Simulation summary

compound  space group  system  functional  remark  result
CAsF5N2OSe2  P21/c  -  rVV10  -  E_form -1.0 eV per atom
Co5Cr2Mn  Cmmm  -  WC  doubtful: it includes the strain energy of another functional's geometry  E_form 0.0 eV per atom
Ag3RbI6  Cmmm  -  OFR2  -  calculated bandgap 0.0 eV
C5H10CdN4O4S2  P212121  at 6 GPa  DSH  -  calculated direct gap E_g,dir 6.651 eV
In4TlI5  R-3m  -  r2SCAN  -  Hill shear modulus 5.97 GPa; VRH Young's modulus 15.89 GPa; elastic stiffness coefficient c11 23.74 GPa; elastic stiffness coefficient c12 9.14 GPa; elastic stiffness coefficient c13 14.00 GPa
NaBeSb  P4/nmm  -  PBE0  -  calculated bandgap 1.7 eV
Pb2ScBiO6  Fm-3m  -  HSE06  -  m_e* 0.38 m0
MnC18N5H16O4  P-1  +3% strain applied along the [001] axis  rVV10  -  highest spin moment of any atom 3.200 Bohr magnetons; strain energy 0.871 meV atom⁻¹; uniaxial tensile stress (negative in compression) 0.891 GPa